DFT results

clean (111) surface of rhodium, band of the Rh-C stretch of CH2 bonded to C and Rh (one mode per cell) at the reacting site after the step ZnEt2 → ZnEt* + Et*, in-plane cell area of 1.0 nm²
functional: r²SCAN+rVV10
remark: the product may have lower forms
mean length of the stretching bonds: 2.083 Å
Cartesian force constant between the bond's two atoms (along the bond): 6.9 eV/Å²

ZrSiO₄ (I4₁/amd, tetragonal), P substitutional on Si neighboring H in an interstitial position, q = -2
functional: r2SCAN
Bader charge of Zr (one atom 2.9 Å from the defect's centre): 2.73 e
Bader charge of Si (one atom 3.0 Å from the defect's centre, the lower in value of 2 sorts there): 3.11 e
Bader charge of Si (one atom 3.0 Å from the defect's centre, the higher in value of 2 sorts there): 3.18 e
Bader charge of O (one atom 3.1 Å from the defect's centre): -1.47 e
Bader charge of O (one atom 3.2 Å from the defect's centre): -1.49 e
Bader charge of O (one atom 3.3 Å from the defect's centre): -1.46 e

a shorted capacitor of polar (Pca21) Hf0.5Zr0.5O2 (001) between Si-ended CoSi2(001) electrodes, 8 cation planes thick, ordered alloy, fluorite-type CoSi2 strained to fit the film, abrupt single-domain model, polarization counted from cubic fluorite, with 1/2 O removed and 1/2 N added for each outermost cation at its top interface, polarized away from the top interface
functional: RPBE on r²SCAN+rVV10 geometries
remark: not checked against measurements; the electrode is strained by up to 5.1%
out-of-plane electric field in the film (negative if it opposes the polarization): 0.1 MV/cm

amorphous SiO2 with 4.1 OH per nm², band of the antisymmetric Si-O stretch of O bonded to two Si (mixed with the rock of CH3 bonded to N; one mode per cell) at the reacting site after the step O-H* + SiMe3(NMe2) → O-SiMe2(NMe2)* + CH4, 1.5 nm² cell
functional: r²SCAN+rVV10
remark: one small patch, and a learned potential made the glass; noisy force constants; the product may have lower forms
share of the named motion in the band: 72 %

ZnS (F4̄3m, cubic), Sb_S at the (111) intrinsic stacking fault, q = -1
functional: PBEsol on r²SCAN geometries
remark: not checked against measurements
segregation energy (on the site nearest the fault plane, negative if bound, from the side of the polar fault on which the guest's energy is lower): 0.012 eV
segregation energy (on the lowest site near the fault, negative if bound, from the side of the polar fault on which the guest's energy is lower): 0.005 eV

initially bare anatase TiO2(001), after replacing 7.0 O per nm² by 2 F each, reaction O(surface) + 2 HF(g) → 2 F(surface) + H2O(g), 1.28 nm² cell
functional: r²SCAN+rVV10
remark: not checked against measurements; the starting surface has a lower form
mean reaction energy (from zero up to this coverage): -1.94 eV
mean reaction energy (from 5.5 per nm² up to this coverage): -1.49 eV

(110) face of bare tantalum, ordered monolayer of the phosphonic acid C11H25O4P (R-PO(OH)2 → RPO3H* + ½ H2, R = 11-hydroxyundecyl), molecular coverage 5.21 nm⁻², 2 per periodic cell
functional: rev-vdW-DF2
remark: this kind of calculation missed its lab check; such changes were mostly too negative
change in work function on coating: -1.87 eV

AlN(0001), with three F for every four top Al atoms, surface F atom (bonded to Al; 0.1 Å below the adsorbate-free surface's top heavy atom; one of 2 alike) beside reacted SiH2Cl2 (split into ClH2Si (on Al and F) and Cl (on Al)), coverage 1.00 per nm²
functional: r²SCAN on r²SCAN+rVV10 geometries
remark: the slab has an unscreened polarization field; other products may be lower
Bader charge of F (ground state): -0.86 e
Bader charge of F (with the core hole, counting its charge): -0.03 e
range of the initial-state F 1s shifts over the like atoms (highest less lowest): 0.08 eV